(1 0 0)-oriented AgCu9 surface (C2/m), 16.2 Å thick film by DFT (PBEsol) → workfunction 4.37 eV
cuprous hexafluoroantimonate (P-31c), Ni_Cu, 1/6 substitution by HSE06 hybrid DFT → M_tot per cell 1.988 μ_B, maximum spin magnetic moment on a single atom 1.811 μ_B
Nb12MoAl3 (Pmmm) by r2SCAN+D3(BJ)-ATM → density of states within about 0.4 eV of the Fermi energy 0.934 states/eV per atom
(10-10)-oriented Sc2ZrO surface (P63/mmc), 10.9 Å thick film by HSE06 hybrid DFT (remark: doubtful: it includes the strain energy of another functional's geometry) → surface energy per unit area 1.65 J m⁻²
YV6Sn6 (P6/mmm), Sb_Sn (6-fold site), 1/18 substitution by DFT (PBEsol) → density of states within about 0.4 eV of the Fermi energy 0.646 states/eV per atom
Pb4CdS3Se2 (R3m) by r2SCAN meta-GGA → ΔE_f -0.68 eV atom⁻¹
MgCdZn2O4 (I-4m2) by r2SCAN+D3(BJ) → calculated E_g 0.94 eV
(11-20)-oriented Zr2InN surface (R-3m), 6.5 Å thick film by HSE06 hybrid DFT → workfunction 3.15 eV
MnAl5 (P-62m), V_Al⁰ (next to 10 Al and 2 Mn), cell size N_atoms = 36 by BEEF-vdW (remark: doubtful) → M_tot per cell 2.931 μ_B
ordered Ti4Al0.5Ga2.5 (C2/m) by SevenNet-0 (machine-learned potential) → G_VRH 43.42 GPa, Hill Young's modulus E_H 116.0 GPa, highest phonon frequency at q = 0 for the cell used in the calculation 382.9 1/cm, mixing energy relative to Ti4Al3 and Ti4Ga3 in the P6/mmm structure -5.634 meV per atom, Poisson's ratio (Hill) 0.336, longitudinal wave velocity of the polycrystalline aggregate 5.675 km/s
MnB (Cmcm), Ni substituting for Mn, 1 in 12 by r2SCAN meta-GGA → cell length a 2.982 angstrom, length of lattice vector b 7.605 angstrom, lattice parameter c 2.942 angstrom, avg. dopant–NN distance (7 neighbors) 2.188 angstrom, change in cell volume per atom -0.006 %
AuTlSb (Pna21), V_Tl⁰ (site 2 of 2), cell size N_atoms = 24 by N12 → density of states within about 0.4 eV of the Fermi energy 0.341 states/eV per atom
In2NP (Cm), V_P⁰ (site 2 of 3), pure-element reservoirs, 36-atom supercell by r2SCAN-L (remark: doubtful: it includes the strain energy of another functional's geometry) → E_form 1.35 eV
ZrS2 (P63mc), Cl substituting for S (site 1 of 2), 1 in 16 by TASK → maximum spin magnetic moment on a single atom 0.194 μ_B
Ni3Te2Se4 (C2/m) by r2SCAN+rVV10 (remark: doubtful: it includes the strain energy of another functional's geometry) → ΔE_f -0.28 eV atom⁻¹
(1 1 0)-oriented TiMnPtAl surface (F-43m), 6.3 Å thick film by DFT (PBEsol) → maximum spin magnetic moment on a single atom 3.343 μ_B
BaMnAl3 (Pm-3m) by r2SCAN meta-GGA → density of states within about 0.4 eV of the Fermi energy 0.362 states/eV per atom, G_VRH 51.11 GPa, Hill Young's modulus E_H 123.5 GPa, single-crystal elastic constant C11 193.2 GPa, single-crystal elastic constant C12 9.37 GPa, single-crystal elastic constant C44 33.75 GPa
In4GaTe3Se2 (R3m), (010) surface, 4.2 Å film by DFT (PBEsol) → workfunction 4.65 eV
(1 0 0)-oriented HfAsP surface (P4/nmm), 10.7 Å thick film by r2SCAN meta-GGA → average nearest-neighbor distance 2.623 angstrom, slab thickness d between the centres of the outermost atoms 9.216 angstrom, minimum nearest-neighbour distance 2.443 angstrom
(11-20)-oriented Ba6Pd2Zn surface (P-31m), 3.9 Å thick film by HSE06 hybrid DFT → density of states within about 0.2 eV of the Fermi energy 0.851 states/eV per atom
FrNiBr3 (P63/mmc), V_Br⁰, cell size N_atoms = 30 by HSE06 hybrid DFT → calculated largest spacing between adjacent energy levels near the Fermi level 1.954 eV, calculated energy separation between the highest filled and lowest empty states 0.829 eV, M_tot per cell 11 μ_B, maximum spin magnetic moment on a single atom 1.646 μ_B
AgCu2Cl4 (P-42m), V_Cu⁰, cell size N_atoms = 28 by vdW-DF → density of states within about 0.4 eV of the Fermi energy 1.306 states/eV per atom
(1 1 0)-oriented Mg2Y3Ag surface (P4/mmm), 7.8 Å thick film by r2SCAN meta-GGA → workfunction 3.55 eV
Rb2CdF2Cl2, (100) film, about 9 Å thick (on the ordered crystal's own axes) by vdW-DF-cx → electron affinity 2.11 eV
cadmium hexafluorozirconate (Fm-3m), F_i⁰, pure-element reservoirs, 32-atom supercell by DFT-LDA (remark: doubtful: it includes the strain energy of another functional's geometry) → E_form 1.22 eV
AlB2-type plutonium diboride, C_B, 1/24 substitution by DFT (PBEsol) (remark: not the ground state) → substitution energy 0.31 eV
Bi2Te3-type indium sesquitelluride (R-3m), Sn_In, 1/14 substitution by r2SCAN+D3(BJ) → cell length a 4.258 angstrom, lattice parameter c 29.67 angstrom, avg. dopant–NN distance (6 neighbors) 3.026 angstrom, change in cell volume per atom 0.688 %
(0 0 1)-oriented Ir2NiO6 surface (P42/mnm), 13.9 Å thick film by HSE12s → magnetization M 0.37 μ_B/atom
(0 0 1)-oriented HfPd4Au4 surface (I4/mmm), 3.9 Å thick film by DFT (PBEsol) → workfunction 5.00 eV
(1 0 0)-oriented Cd4SnSe5 surface (I4/mmm), 6.0 Å thick film by DFT (PBEsol) → surface energy per unit area 0.63 J m⁻²
In2AlAs3 (P63mc), Cd_In (site 1 of 2), 1/16 substitution by DFT-LDA (remark: doubtful) → M_tot per cell 0.000 μ_B, maximum spin magnetic moment on a single atom 0.000 μ_B
Ag4Au2Cu (Immm) by r2SCAN meta-GGA → density of states within about 0.4 eV of the Fermi energy 0.252 states/eV per atom